Calculated properties

We ran LAK on r²SCAN geometries on a Zn atom (bonded to 4 O at 1.89 to 2.09 Å) in a-InGaZnO4 cooled at a rate of 270 × 10¹² K/s (non-defective cell, melt-quench realization 3) (remark: such values missed their lab check; a learned potential made the glass) and found that its C_Q (e²qQ/h) of ⁶⁷Zn is 21.6 MHz.